Simulation summary

Q: What does rev-vdW-DF2 give for a two-dimensional (2D) nanosheet of CaHI (P4/nmm) (2 layers)?
A: The electron affinity is 3.02 eV.